We ran PET-MAD-S 1.6 (machine-learned potential) on YScInN₃ (P3m1) and found that its Hill shear modulus is 106.0 GPa, its polycrystalline Young's modulus (Hill) is 264.1 GPa, its elastic stiffness constant C11 is 339.5 GPa, its elastic stiffness constant C12 is 98.84 GPa, its elastic stiffness constant C13 is 83.04 GPa and its elastic stiffness constant C33 is 351.9 GPa. We ran SevenNet-0 (machine-learned potential) on CoPb₃S₄ (Cmmm) (remark: not the ground state) and found that its Hill shear modulus is 20.10 GPa, its polycrystalline Young's modulus (Hill) is 52.93 GPa, its isotropic Poisson ratio (VRH) is 0.317, its isotropic aggregate V_P is 3.239 km s⁻¹, its v_t (polycrystal) is 1.677 km s⁻¹ and its elastic Debye temperature θ_D is 195.2 K. When Mo₆GaBi (Pm3̄) is calculated with PET-OMAD-S (machine-learned potential), the Hill shear modulus is 110.3 GPa, the polycrystalline Young's modulus (Hill) is 284.1 GPa, the elastic stiffness constant C11 is 421.4 GPa, the elastic stiffness constant C12 is 124.2 GPa, the elastic stiffness constant C44 is 90.24 GPa and the isotropic Poisson ratio (VRH) is 0.288. When Hf₂GeSiO₈ (I4̄) is calculated with PBEsol, the Hill shear modulus is 103.7 GPa, the polycrystalline Young's modulus (Hill) is 272.7 GPa, the elastic stiffness constant C11 is 442.6 GPa, the elastic stiffness constant C12 is 196.3 GPa and the elastic stiffness constant C13 is 150.3 GPa. We ran PBEsol on GaB₂As₃ (P3m1) (constrained to the AlB₂As₃ lattice) and found that its Hill shear modulus is 70.48 GPa, its polycrystalline Young's modulus (Hill) is 171.3 GPa, its elastic stiffness constant C11 is 192.8 GPa, its elastic stiffness constant C12 is 44.23 GPa, its elastic stiffness constant C13 is 47.45 GPa and its elastic stiffness constant C33 is 243.6 GPa. We ran SevenNet-l3i5 (machine-learned potential) on YSc2In2N5 (Imm2) and found that its Hill shear modulus is 89.88 GPa, its polycrystalline Young's modulus (Hill) is 228.8 GPa, its isotropic Poisson ratio (VRH) is 0.273, its isotropic aggregate V_P is 6.819 km s⁻¹, its v_t (polycrystal) is 3.813 km s⁻¹ and its elastic Debye temperature θ_D is 539.5 K. When Zn₆Bi₃As (R3̄m) is calculated with PET-MAD-S 1.6 (machine-learned potential), the Hill shear modulus is 6.53 GPa, the polycrystalline Young's modulus (Hill) is 18.76 GPa, the elastic stiffness constant C11 is 55.12 GPa, the elastic stiffness constant C12 is 44.28 GPa, the elastic stiffness constant C13 is 41.95 GPa and the elastic stiffness constant C33 is 74.61 GPa. When La₂BAlO₆ (P4/mmm) is calculated with PET-OMat-S (machine-learned potential), the Hill shear modulus is 124.8 GPa, the polycrystalline Young's modulus (Hill) is 309.0 GPa, the elastic stiffness constant C11 is 309.4 GPa, the elastic stiffness constant C12 is 131.0 GPa, the elastic stiffness constant C13 is 143.5 GPa and the elastic stiffness constant C33 is 318.6 GPa.